First-principles data

1. NaCaBN₂ [I4̄m2, #119]: HSE06 lattice constant a 4.460 Å, lattice constant c 8.944 Å, density 1.902 g/cm³, mean distance to the nearest neighbour 1.765 Å
2. CsNa₂Sb [Fm3̄m, #225]: HSE06 lattice constant a 8.069 Å, density 3.801 g/cm³, mean distance to the nearest neighbour 3.494 Å